a free-standing HfO2 slab (parent phase: polar orthorhombic Pca21, orientation: (001), cation layers: 8) (P ∥ c, OH⁻(ads) on the P+ face and H⁺(ads) on the P− face, 1 of each per 26 Å² cell) was studied in r2SCAN+rVV10 (remark: the same calculation in HSE06 missed its lab check; sensitive to the arrangement of H; the k-mesh can miss a band edge), where its E_vac − E_VBM(bulk) at the positive polar surface equals 6.99 eV and its E_vac − E_VBM(bulk) at the negative polar surface equals 6.69 eV.
an antipolar o-Hf0.5Zr0.5O2 (010) film (Pbca, freestanding, 6 cation layers thick) (indexed on a 10.0 × 5.2 × 5.1 Å cell, Hf and Zr in alternate planes, in-plane lattice relaxed, with areas as cut, bare) was studied in one-shot HSE06 on r2SCAN+rVV10 orbitals and geometries (remark: not checked against measurements; the k-mesh can miss a band edge), where its higher of the two faces' vacuum levels minus the valence band edge energy equals 9.06 eV, its ionization potential (IP) at the face with the lower vacuum level equals 8.22 eV, its electron affinity of the surface with the higher vacuum level equals 4.30 eV, its depth of the conduction band minimum below the lower of the two surface vacuum levels equals 3.46 eV and its calculated energy band gap (counting any surface states) equals 4.8 eV.
a free-standing ZrO2 slab (parent phase: polar orthorhombic Pca21, orientation: (101), cation layers: 8) (polar c axis, 2 O replaced with F (2 F per O) on each face of a 37 Å² surface cell) was studied in r2SCAN+rVV10 (remark: the same calculation in HSE06 missed its lab check; it may have no barrier to the lower form; only metastable; the k-mesh can miss a band edge), where its E_vac − E_VBM(bulk) at the positive polar surface equals 7.79 eV and its E_vac − E_VBM(bulk) at the negative polar surface equals 10.25 eV.